Simulation summary

La6Rh3Au (P21/m) was studied in r2SCAN, where its mass density equals 7.49 g/cm3, its formation energy with respect to competing phases equals 10 meV per atom, its cohesive energy per atom equals 5.04 eV/atom and its N(E_F) equals 0.57 per eV per atom.